DFT results

r²SCAN run on RhP2O6 (#15) finished: density = 3.80 g/cm³, energy above competing phases = 34 meV/atom, cohesive energy = 5.15 eV/atom
r²SCAN run on Zn2AlO2(BO3) (#55) finished: density = 5.00 g/cm³, energy above competing phases = 55 meV/atom, cohesive energy = 5.35 eV/atom
r²SCAN+rVV10 run on Al7Sb2Te8 (P1) finished: density = 4.50 g/cm³, energy above competing phases = 22 meV/atom, cohesive energy = 3.47 eV/atom
r²SCAN+U run on TiV2MoO10 (#31) finished: density = 3.06 g/cm³, energy above competing phases = 10 meV/atom
r²SCAN run on CaBe2N2 (I4/mcm) finished: density = 2.73 g/cm³, energy above competing phases = -92 meV/atom, cohesive energy = 5.13 eV/atom
r²SCAN run on NaY14Ga3S12 (Cm) finished: density = 4.63 g/cm³, energy above competing phases = 25 meV/atom, cohesive energy = 5.38 eV/atom, states at Fermi level = 0.23 per eV per atom
r²SCAN run on TiNb3C4 (#65) finished: density = 7.08 g/cm³, energy above competing phases = 1 meV/atom, cohesive energy = 7.55 eV/atom, states at Fermi level = 0.36 per eV per atom
HSE06 run on Sr2La2Mg2TaSbO12 (#4) finished: density = 6.53 g/cm³, energy above competing phases = 0 meV/atom
r²SCAN run on CoNiSi (#194) finished: density = 7.54 g/cm³, energy above competing phases = 34 meV/atom, states at Fermi level = 0.26 per eV per atom
r²SCAN run on AlSi2C2N (#156) finished: density = 3.24 g/cm³, energy above competing phases = 31 meV/atom, cohesive energy = 6.20 eV/atom
r²SCAN run on KMgBi (Pnma) finished: density = 4.72 g/cm³, energy above competing phases = 59 meV/atom, cohesive energy = 2.19 eV/atom
PBEsol run on MnNb35N18 (#8) finished: density = 8.35 g/cm³, energy above competing phases = 22 meV/atom, states at Fermi level = 0.42 per eV per atom
r²SCAN run on LiMgSn2Ta3WO16 (#113) finished: density = 7.50 g/cm³
r²SCAN run on InHf3S6 (#162) finished: density = 5.28 g/cm³, energy above competing phases = 33 meV/atom, cohesive energy = 5.53 eV/atom, states at Fermi level = 0.31 per eV per atom
r²SCAN+rVV10 run on GaAsO4 (#74) finished: density = 5.67 g/cm³, energy above competing phases = 89 meV/atom, cohesive energy = 4.53 eV/atom [experimental value: GaAsO4 (hexagonal, P3121): density = 4.2 g/cm³ (calculated from X-ray cell)]
r²SCAN+U+rVV10 run on Na2Mg3Fe5O10 (P-1) finished: density = 4.65 g/cm³, energy above competing phases = 28 meV/atom
r²SCAN+rVV10 run on HgCd3TeSe3 (#160) finished: density = 6.24 g/cm³, cohesive energy = 2.46 eV/atom
r²SCAN+U run on Sc2V3O8 (#2) finished: density = 4.34 g/cm³, energy above competing phases = 9 meV/atom
r²SCAN run on LiGdAg7Hg16Ga7S32 (#111) finished: density = 6.10 g/cm³, energy above competing phases = 50 meV/atom, cohesive energy = 2.78 eV/atom
r²SCAN run on Ti4WC4N (#194) finished: density = 7.27 g/cm³, energy above competing phases = 13 meV/atom, cohesive energy = 7.23 eV/atom, states at Fermi level = 0.25 per eV per atom
SCAN run on YBi3O6 (#146) finished: density = 7.95 g/cm³
r²SCAN run on LaGdAl2O6 (#155) finished: density = 6.97 g/cm³, energy above competing phases = 17 meV/atom, cohesive energy = 6.80 eV/atom
PBEsol run on CaCuGa (#62) finished: density = 5.09 g/cm³, energy above competing phases = -7 meV/atom, states at Fermi level = 0.43 per eV per atom
r²SCAN run on TlMgF3 (#166) finished: density = 6.59 g/cm³, energy above competing phases = 17 meV/atom, cohesive energy = 4.34 eV/atom
r²SCAN run on Zr12O23 (#1) finished: density = 5.74 g/cm³, energy above competing phases = 30 meV/atom, cohesive energy = 7.48 eV/atom
r²SCAN+rVV10 run on δ-Pd2Al3 (#164) finished: density = 6.18 g/cm³, energy above competing phases = -34 meV/atom, cohesive energy = 4.81 eV/atom, states at Fermi level = 0.22 per eV per atom [experimental value: density = 6.132 g/cm³ (X-ray)]
HSE06 run on PbCu7W8O32 (#5) finished: density = 7.95 g/cm³, energy above competing phases = 42 meV/atom
r²SCAN run on MgZnAlO2(BO3) (#10) finished: density = 4.23 g/cm³, energy above competing phases = 44 meV/atom, cohesive energy = 5.71 eV/atom
r²SCAN run on Zr2MoCN (#129) finished: density = 7.59 g/cm³, energy above competing phases = 46 meV/atom, cohesive energy = 7.06 eV/atom
r²SCAN+U run on V5W3O20 (#1) finished: density = 5.27 g/cm³, energy above competing phases = 26 meV/atom [experimental value: V5W3O20 (monoclinic, R-Nb2O5 type, C2/m): density = 5.21 g/cm³ (X-ray density)]
r²SCAN run on LiZn4P11 (#216) finished: density = 3.54 g/cm³, energy above competing phases = 379 meV/atom, cohesive energy = 2.76 eV/atom, states at Fermi level = 0.35 per eV per atom
r²SCAN run on Cd14AuScZr2Ti14O48 (#146) finished: density = 5.96 g/cm³, cohesive energy = 5.54 eV/atom